Simulation summary

[LDA] TaWTeS3, sheet: density of states within about 0.4 eV of the Fermi energy = 0.487 states/eV per atom
[r2SCAN] cubic GeTe: density of states within about 0.4 eV of the Fermi energy = 0.129 states/eV per atom
[PBE+D3(BJ)] TiS2 (space group P-3m1), neutral Ti vacancy, 27-atom cell: density of states within about 0.4 eV of the Fermi energy = 0.367 states/eV per atom
[PBE] KLaRuO4 (space group I4mm), N substituting for O (NO) (next to 1 Ru), 12.5% N-doped, under +3% (001) epitaxial strain: density of states within about 0.4 eV of the Fermi energy = 0.782 states/eV per atom
[r2SCAN] MoReS4, neutral S-site vacancy (VS) (next to 2 Mo and 1 Re) in a sheet, 36-atom host supercell: density of states within about 0.4 eV of the Fermi energy = 0.295 states/eV per atom
[GFN1-xTB (tight binding)] CSi5 (space group C2/m): density of states within about 0.4 eV of the Fermi energy = 0.185 states/eV per atom
[PBEsol] Ti4MoAl3 (space group Cm), -3% biaxial strain in the (100) plane, indexed on the ordered cell: density of states within about 0.4 eV of the Fermi energy = 0.926 states/eV per atom
[r2SCAN] ZnSiSb2 (space group R3m): density of states within about 0.4 eV of the Fermi energy = 0.207 states/eV per atom
[r2SCAN] Y3NiPd2Al3 (space group P-6): density of states within about 0.4 eV of the Fermi energy = 0.641 states/eV per atom
[PBEsol] ZrWCO (space group R3m), Hf substituting for Zr, 1 in 7: density of states within about 0.4 eV of the Fermi energy = 0.335 states/eV per atom
[r2SCAN+D3(BJ)-ATM] Pt8SiGe3 (space group P4/mmm): density of states within about 0.4 eV of the Fermi energy = 0.250 states/eV per atom, Pt2Si–Pt2Ge mixing energy (I4/mmm endmembers as reference) = 2.222 meV atom⁻¹
[PBEsol] WMoSi4 (space group C2/m), neutral W-on-Mo antisite (WMo), 36-atom host supercell: density of states within about 0.4 eV of the Fermi energy = 0.123 states/eV per atom
[PBE] Zr2CN (space group P-3m1), Cl substituting for C (ClC) (site 2 of 2), on 1 of 9 sublattice sites: density of states within about 0.4 eV of the Fermi energy = 0.285 states/eV per atom
[r2SCAN] SrPtGe3 (space group I4mm), Ca substituting for Sr (CaSr), x_Ca = 11.1%: density of states within about 0.4 eV of the Fermi energy = 0.303 states/eV per atom
[PBE] Ta3Nb4VC2N6 (space group Cm): density of states within about 0.4 eV of the Fermi energy = 0.356 states/eV per atom
[PBE] ZrN (space group P6_3/mmc): density of states within about 0.4 eV of the Fermi energy = 0.274 states/eV per atom